| compound | symmetry | system | theory | average lattice thermal conductivity at 300 K (BTE, r2SCAN) with the atomic mass of one element changed [W/mK] | lattice thermal conductivity along the most conductive direction at 300 K (BTE, r2SCAN, atomic mass of one element changed) [W/mK] | lowest directional κ$_L$ at 300 K (r2SCAN, phonon BTE, mass of one element altered) [W/mK] | ratio of maximum to minimum directional lattice thermal conductivity at 300 K from the Boltzmann transport equation with r2SCAN and an altered atomic mass for one element | isotopically pure average lattice thermal conductivity at 300 K (r2SCAN, BTE, one element's mass changed) [W/mK] | average phonon linewidth-to-frequency ratio at 300 K from the r2SCAN Boltzmann transport equation with the mass of one element modified [%] |
|---|---|---|---|---|---|---|---|---|---|
| ThOSe | P4/nmm | temperature: 300, mass of: Se, mass: 32.1 | Boltzmann equation in r²SCAN, with Se's mass set to 32.1 | 8.11 | 9.84 | 4.64 | 2.12 | 8.17 | 1.43 |